The (11-20) surface of hexagonal-diamond Ge in P63/mmc (12.0 Å film, hydrogen-capped) was studied in DFT-LDA (remark: doubtful: it includes the strain energy of another functional's geometry), where its E_surf with the bulk solid and H2 molecules as reference states equals 0.193 J m-2. Within PET-OMat-S (machine-learned potential), the (110) facet of 3C-silicon carbide in F-43m, cubic (9.2 Å thick hydrogen-passivated film) is found to have an E_surf with the bulk solid and H2 molecules as reference states of -0.202 J m-2.